Calculated properties

Task: estimate the r2SCAN+rVV10 result for La₃GaI₃ (space group I4₁32).
Answer: optical absorption per unit volume of a small spherical particle in water between 400 and 700 nm 16 μm²/μm³ and optical absorption per unit volume of a small spherical particle in water between 700 and 1350 nm 9.6 μm²/μm³

Q: What does r²SCAN give for Pd2Ag3Au4 (space group C2/m)?
A: The optical absorption per unit volume of a small spherical particle in water between 400 and 700 nm is 24 μm²/μm³ and the optical absorption per unit volume of a small spherical particle in water between 700 and 1350 nm is 4.7 μm²/μm³.